DFT results

compound; symmetry; functional; remark; E_f [eV atom⁻¹]
W3Re; Immm; PET-OMat-S (machine-learned potential); -; 0.0
TiZrHfSe6; P3m1, No. 156; PBE+D3(BJ); -; -1.2
Cr2MoO9; Cmmm; MS2; doubtful: it includes the strain energy of another functional's geometry; -1.5
Pt8PI; P-4; r²SCAN; doubtful: it includes the strain energy of another functional's geometry; 0.1
Al2CoCu; Fm-3m, No. 225; PBEsol; -; -0.4
BiGaCr6; P-6m2, No. 187; SevenNet-0 (machine-learned potential); -; 0.3
MoWSe2Te2; P-6m2, No. 187; PBE+D3(BJ); -; -0.3
Bi2SbTe3; P3m1, No. 156; PBEsol+D3; doubtful: it includes the strain energy of another functional's geometry; -0.2